Simulation summary

tungsten (Im-3m, no. 229), bound vacancy–chlorine pair, vacancies in thermal equilibrium, Cl2 partial pressure of 1 bar, neglecting compound formation / r2SCAN (remark: not checked against measurements) / log10 of the solubility in Cl atoms per host atom (100 °C) -64.9 / log10 of the solubility in Cl atoms per host atom (400 °C) -37.5 / log10 of the solubility in Cl atoms per host atom (800 °C) -24.8
ZrN (Fm-3m), interstitial Cl, Cl takes a site of N and pushes that atom out, under 1 bar of Cl2, if no compound forms / r2SCAN+rVV10 on rescaled r2SCAN geometries (remark: not checked against measurements; the small cell strains the interstitial, raising its energy) / log10 of the solubility in Cl atoms per host atom (100 °C) -89.7 / log10 of the solubility in Cl atoms per host atom (400 °C) -51.6 / log10 of the solubility in Cl atoms per host atom (800 °C) -34.0
nickel monosilicide (Pnma, no. 62), Cl_i defect, kick-out configuration with Cl on the Si site, in equilibrium with 1 bar Cl2, provided no compound precipitates / PBEsol on rescaled r2SCAN geometries (remark: not checked against measurements; the small cell strains the interstitial, raising its energy) / log10 of the solubility in Cl atoms per host atom (100 °C) -66.2 / log10 of the solubility in Cl atoms per host atom (400 °C) -38.7 / log10 of the solubility in Cl atoms per host atom (800 °C) -25.8
platinum dialuminide (Fm-3m, no. 225), Cl_i defect, in equilibrium with HCl and H2 at 1 bar each, compound phases excluded / r2SCAN (remark: not checked against measurements; a lower, broken-up form of the interstitial isn't counted) / log10 of the solubility in Cl atoms per host atom (100 °C) -48.4 / log10 of the solubility in Cl atoms per host atom (400 °C) -28.2 / log10 of the solubility in Cl atoms per host atom (800 °C) -18.7
AuAl2 (Fm-3m), interstitial Cl, under 1 bar each of HCl and H2, if no compound forms / r2SCAN+rVV10 on rescaled r2SCAN geometries (remark: not checked against measurements) / log10 of the solubility in Cl atoms per host atom (100 °C) -45.4 / log10 of the solubility in Cl atoms per host atom (400 °C) -26.8 / log10 of the solubility in Cl atoms per host atom (800 °C) -18.1